DFT (r2SCAN) predicts that Cs2ZrSCl4 (P4mm) has an electronic contribution to the dielectric constant of 3.14, a frequency of the lowest-lying optical mode of 42 1/cm, a max. Gamma-point phonon frequency (incl. LO/TO splitting) of 415 1/cm, a refractive index for light polarised along the slowest principal axis of 2.02 and a maximum principal value of the zirconium Born effective charge tensor of 8.68 e.

DFT (r2SCAN) gives BaSrNCl (P21/m) an electronic contribution to the dielectric constant of 4.58.